monoclinic HfO₂, silicon replacing hafnium neighboring aluminum replacing hafnium, charge -1, C1 symmetry / RPBE at r2SCAN's lattice / mean Si–O distance (defect Si to 4 O neighbours) 1.675 Å
InGaZnO₄ [No. 10], oxygen-site vacancy neighboring silicon replacing gallium, Ga and Zn ordered in rows, charge +1, C1 but nearly Cs symmetry / HSE06 at r2SCAN's lattice / mean Si–O distance (defect Si to 4 O neighbours) 1.645 Å